Simulation summary

PET-MAD-S 1.6 (machine-learned potential) gives GaAlP2 (P3m1, no. 156) (uniaxial strain ε = -0.8% along [0001]) an elastic strain energy of 0.730 meV per atom and an axial stress under uniaxial loading (tensile positive) of -1.394 GPa.

MACE-MPA-0 (machine-learned potential) gives MnFe2Pt3Ni6 (Pmm2, no. 25) ((100)-plane biaxial strain: +3.6%) an elastic strain energy of 23.34 meV per atom and a mean in-plane normal stress in the tension-positive convention of 7.559 GPa.

SCAN gives galena (PbS) (Fm-3m) (+3.6% uniaxial strain along [111], other dimensions held) an elastic strain energy of 8.354 meV per atom and an axial stress under uniaxial loading (tensile positive) of 2.994 GPa.

PW91 predicts that Na3Cl2Br (P-6m2) (+1.5% biaxial strain in the (0001) plane) has an elastic strain energy of 1.766 meV per atom and a mean in-plane normal stress in the tension-positive convention of 0.744 GPa.

PET-MAD-S 1.6 (machine-learned potential) gives β-Sn3N4 (P63/m) (+3% uniaxial strain along [0001]) an elastic strain energy of 9.616 meV per atom and an axial stress under uniaxial loading (tensile positive) of 6.124 GPa.

DFT-PBEsol gives La4LuSc3O12 (P-1, no. 2) (uniaxial strain ε = +1% along [001]) an elastic strain energy of 0.651 meV per atom and an axial stress under uniaxial loading (tensile positive) of 1.795 GPa.

rev-vdW-DF2 predicts that Mo2SSe3 (P3m1) (+1% biaxial strain in the (0001) plane) has an elastic strain energy of 2.533 meV per atom and a mean in-plane normal stress in the tension-positive convention of 2.175 GPa.

PET-MAD-S 1.6 (machine-learned potential) gives ZnS (R3m) (+4.5% shear strain between [11-20] and [0001]) an elastic strain energy of 3.563 meV per atom and a tangential stress of 1.307 GPa.